monoclinic ZnIn₂CrCl₆ in Cm, no. 8 / r²SCAN+U+rVV10 / heat of formation -1.15 eV per atom
orthorhombic W₅Mo₆Al in Immm, no. 71 / DFT (r2SCAN) / heat of formation -0.02 eV per atom
tetragonal CaMnPH in P4/nmm, no. 129 / DFT (r2SCAN) / heat of formation -0.91 eV per atom
Fe2Rh9Zn in P4/mmm / DFT (r2SCAN) / heat of formation -0.12 eV per atom
trigonal RbBaYCl₆ in P3̄1c, no. 163 / r²SCAN+rVV10 / heat of formation -2.68 eV per atom
triclinic Ru₂Rh₅Pt₂ in P1̄, no. 2 / DFT (r2SCAN) / heat of formation -0.01 eV per atom
tetragonal NaAcSe₂ in I4₁/amd, no. 141 / r²SCAN+rVV10 / heat of formation -2.00 eV per atom
tetragonal MnPd₆Sn in P4/mmm, no. 123 / DFT (r2SCAN) / heat of formation -0.42 eV per atom
cubic Sr₂TcH₆ in Fm3̄m, no. 225 / DFT (r2SCAN) / heat of formation -0.51 eV per atom
orthorhombic Na₂SrInF₈ in Pmmm, no. 47 / DFT (r2SCAN) / heat of formation -2.94 eV per atom
trigonal KAu₃Te₂ in P3̄m1, no. 164 / r²SCAN+rVV10 / heat of formation -0.32 eV per atom
monoclinic Mn₂AuSe₄ in C2/m, no. 12 / DFT (r2SCAN) / heat of formation -0.54 eV per atom